{"formula": "Lu6IrTe2", "sg": "P-62m", "xc": "HSE06", "enthalpy of formation [eV atom⁻¹]": -0.9}
{"formula": "Fe₂Pt₆Ni", "sg": "Fmmm, #69", "xc": "MACE-MPA-0 (machine-learned potential)", "enthalpy of formation [eV atom⁻¹]": -0.2}
{"formula": "MgCd₃Se₂Te₂", "sg": "Cm, #8", "xc": "LDA", "remark": "doubtful: it includes the strain energy of another functional's geometry", "enthalpy of formation [eV atom⁻¹]": -0.6}
{"formula": "PdAuIn₂", "sg": "Fm3̄m, #225", "xc": "HSE06", "remark": "doubtful: it includes the strain energy of another functional's geometry", "enthalpy of formation [eV atom⁻¹]": -0.4}
{"formula": "Sc3InGa4O12", "sg": "C2/m", "xc": "r2SCAN", "enthalpy of formation [eV atom⁻¹]": -2.7}
{"formula": "CsTlTaCl6", "sg": "P3m1", "xc": "vdW-DF-C09", "enthalpy of formation [eV atom⁻¹]": -1.7}
{"formula": "TaMo₆", "sg": "R3̄, #148", "xc": "PET-OMat-S (machine-learned potential)", "enthalpy of formation [eV atom⁻¹]": -0.1}
{"formula": "Si₂S₃Se", "sg": "Cm, #8", "xc": "PET-OMat-S+D3(BJ) (machine-learned potential)", "enthalpy of formation [eV atom⁻¹]": -0.7}
{"formula": "Mg₃ZnSe₄", "sg": "P4̄3m, #215", "xc": "HSE06", "enthalpy of formation [eV atom⁻¹]": -1.3}
{"formula": "Si2S3O", "sg": "C2", "xc": "MACE-MPA-0 (machine-learned potential)", "enthalpy of formation [eV atom⁻¹]": -1.1}
{"formula": "Pb4CdSe2STe2", "sg": "Cm", "xc": "SevenNet-0 (machine-learned potential)", "enthalpy of formation [eV atom⁻¹]": -0.5}
{"formula": "Au₆Mg₅Cu₃", "sg": "Amm2, #38", "xc": "r2SCAN", "enthalpy of formation [eV atom⁻¹]": -0.3}